Calculated properties

Q: What does DFT-HSE06 give for the (001) surface of Rb2TcBr2I4 in C2/m (6.3 Å film) (remark: doubtful: a label or description may not fit the structure that was computed)?
A: The electron work function is 5.65 eV.

Task: estimate the DFT-PBEsol result for VSb3Rh12 in Im-3m.
Answer: density of states within about 0.4 eV of the Fermi energy 0.715 states/eV per atom and formation energy referenced to the Pm-3m phases of VRh3 and SbRh3 0.547 meV/atom

Q: What does DFT-HSE06 give for a neutral Ag vacancy (site 3 of 3) in YAg9Bi2 in P-1 (36-atom cell, from the pure elements) (remark: doubtful: it includes the strain energy of another functional's geometry)?
A: The formation energy E_f is 0.49 eV.

In the lab, HfO2 (phase not stated) shows an electron affinity of 2.5 eV.
Q: What does DFT-r2SCAN give for the (001) surface of rutile HfO2 in P42/mnm (4.8 Å film)?
A: The CBM depth below vacuum is 1.86 eV.

Q: What does DFT-PBEsol give for a neutral vacancy on the tantalum sublattice (V_Ta) in TaMoIr2 in P4/mmm, #123 (32-atom supercell, elemental reference states)?
A: The formation energy E_f is 4.50 eV.

Task: estimate the DFT-PBEsol result for Ti2Nb4Mo8AlAg in C2/m.
Answer: Voigt–Reuss–Hill shear modulus 64.17 GPa, aggregate Young's modulus Y (VRH) 174.7 GPa, highest phonon frequency at q = 0 for the cell used in the calculation 319.5 cm^-1, formation energy referenced to the R-3m phases of TiNb2Mo4Al and TiNb2Mo4Ag -4.718 meV/atom, Hill-averaged Poisson ratio 0.361 and longitudinal wave velocity of the polycrystalline aggregate 5.731 km s⁻¹

Task: estimate the MGGAC result for sodium on the lithium site (Na_Li) in LiSr2CuO4 in P4/mmm, #123 (1 out of 4).
Answer: theoretical max. energy gap near E_F 0.673 eV and theoretical HOMO-LUMO gap 0.673 eV

Task: estimate the DFT-r2SCAN result for a (1 1 0)-oriented surface of Y2CuGa in Fm-3m, #225 (slab thickness = 4.9 Å) (remark: doubtful).
Answer: electron work function 3.48 eV

Task: estimate the DFT-PBEsol result for NiAg2Zn5 in I4/mmm.
Answer: K_0 124 GPa

Task: estimate the DFT-PBEsol result for the neutral ruthenium self-interstitial (Ru_i) in Y6RuSb2 in P-62m, #189 (27-atom supercell, elemental reference states).
Answer: formation energy E_f 0.67 eV

Q: What does DD-r2SCANH give for Cs2RbK2LiBi2 in R3m, #160?
A: The theoretical bandgap is 1.31 eV.

Task: estimate the HSEsol result for scandium on the zirconium site (Sc_Zr) (4-fold site) in Zr5Ni4Al in P4/m, #83 (1 out of 15).
Answer: density of states within about 0.4 eV of the Fermi energy 0.476 states/eV per atom